Computed values

Formula & Case & Theory & Remark & Result \\
\hline
bare WC(0001), ending in W & ordered monolayer of the amine C8H19N (R-NH2 → RNH2*, R = octyl), 3.9 molecules per nm², 2 per cell & rev-vdW-DF2 & this kind of calculation missed its lab check; such tilts were far too large & avg. tail tilt vs. surface normal 49 degrees \\
a single Ni adatom at a close-packed step of Ta(110) & - & transition-state theory on RPBE with PBEsol's prefactor & the same calculation in r2SCAN+rVV10 missed its lab check on barriers & single-path rate of terrace migration by hopping at 25 °C 15000 s⁻¹; single-path rate of terrace migration by hopping at 100 °C 620000 s⁻¹; single-path rate of terrace migration by hopping at 250 °C 4.4e+07 s⁻¹; single-path rate of terrace migration by hopping at 400 °C 4.6e+08 s⁻¹ \\
fluorinated monoclinic HfO2(-111), with 18.3 F per nm² & intact adsorbed TaCl5, coverage 0.76 per nm² & r²SCAN on r²SCAN+rVV10 geometries & the surface is metastable, as it has a lower form; partly dissociated, with a bond stretched by over 18%; a bond of the surface opens & vacuum level with the adsorbate relative to that of the adsorbate-free surface -0.92 eV \\
amorphous Ga-Zn oxide (Ga:Zn = 1:1) & Zn atom (bonded to 4 O; to 5 O without the defect; 2.15 Å from the defect) at an O vacancy (charge +2; the missing O was bonded to 2 Ga and 2 Zn; nearest metals Ga at 1.8 Å, Ga at 2.0 Å, Zn at 2.1 Å, Zn at 2.6 Å and Zn at 3.4 Å) & HSE06 on r²SCAN geometries & such values missed their lab check; a learned potential made the glass & ⁶⁷Zn quadrupole coupling constant (C_Q) 25.1 MHz \\
H/Si(110) (H-capped everywhere but the reacting site) & band of the symmetric Ge-Cl stretch of Cl bonded to Ge (mixed with the Ge-Si stretch of Si bonded to Ge and three Si; motion of the slab's own bonds; one mode per cell) at the reacting site after the step GeCl4(g) → GeCl3* + Cl* (at two bonded surface atoms (bare Si and bare Si)), cell area 1.3 nm² & DFT (PBEsol) & not checked against measurements; the product may have lower forms; less sure, as it couples to atoms that were held & per-cell infrared absorption intensity for light polarized normal to the surface 7.3 km/mol \\
gas-phase dissociation P(OH)(OiPr)2⁻ (in loosely held pieces) → P(OiPr)2 + OH⁻ & - & ωB97M-V//ωB97X-D3(BJ) & not checked against measurements & 0 K dissociation energy 2.82 eV \\
NH2 on the fully Ge–H terminated Ge(110) surface & molecularly adsorbed at 0.74 per nm² & RPBE-D3//r²SCAN+rVV10 & not checked against measurements; at best metastable, as a reacted form is lower in r2SCAN+rVV10; a bond of the surface opens & adsorption energy E_ads (negative = exothermic) -1.07 eV \\
Mo-substituted In2O3 (Ia-3, 3.12% of In atoms replaced, dopant density 9.5×10²⁰ cm⁻³) & dopants: neutral and periodic, site neighbors: 6 O, lattice: undoped r2SCAN, site symmetry: -3, SOC: off & HSE06 on r²SCAN geometries & not checked against measurements; another form is close in energy, and other methods may prefer it & calculated mean energy of the majority-spin Mo d level in the gap above the valence band edge 2.43 eV; calculated low-energy edge of the majority-spin molybdenum d level in the forbidden gap, referenced to the valence band top 2.35 eV; calculated majority-spin Mo d gap-level top, E − E_VBM 2.47 eV; occupancy of the majority-spin in-gap Mo d level 100 %; share on Mo of the majority-spin Mo d level in the gap 78 % \\